Computed values

compound & symmetry & case & functional & remark & surface formation energy [J m⁻²] \\
\hline
Ba$_{2}$CoB$_{2}$O$_{6}$ & C2/m & (1 0 0) surface, film thickness 8.3 Å & r²SCAN+rVV10 & not the ground state; doubtful: it includes the strain energy of another functional's geometry & 0.91 \\
Ca$_{5}$Pd$_{4}$Au & P4/mmm & (1 0 1) surface, film thickness 13.7 Å & PBEsol & - & 1.25 \\
SrCa$_{4}$Mg & P4/mmm & (1 0 1) surface, film thickness 11.6 Å & PBEsol & - & 0.58 \\
Ag$_{2}$Al & C2/c & (1 0 0) surface, film thickness 14.2 Å & BEEF-vdW & doubtful: it includes the strain energy of another functional's geometry & 0.94 \\
RhCu$_{5}$ & C2/m & (0 1 0) surface, film thickness 7.3 Å & r²SCAN+SOC & doubtful: it includes the strain energy of another functional's geometry & 1.88 \\
rock-salt SnSe & Fm-3m & (001) surface, 14.9 Å film & LDA & doubtful: it includes the strain energy of another functional's geometry & 0.33 \\
SrRu$_{2}$Ge$_{2}$ & Fddd & (0 1 0) surface, film thickness 7.8 Å & LDA & doubtful: it includes the strain energy of another functional's geometry & 1.80 \\
HfB & Cmcm & (1 0 0) surface, film thickness 10.5 Å & optB88-vdW & doubtful: it includes the strain energy of another functional's geometry & 3.02 \\
La$_{2}$RhSe & R-3m & (11-20) surface, film thickness 6.2 Å & PBEsol & - & 1.10 \\
SrPtAs & I41md & (100) surface, 12.8 Å film & r2SCAN & - & 0.99 \\
HfTi$_{2}$Ga$_{2}$ & P4/mbm & (1 0 0) surface, film thickness 3.6 Å & HSE06 & doubtful: it includes the strain energy of another functional's geometry & 2.21 \\
Ca$_{3}$SiO$_{4}$Br$_{2}$ & P-1 & (1 1 0) surface, film thickness 8.8 Å & rVV10 & doubtful: it includes the strain energy of another functional's geometry & 0.80 \\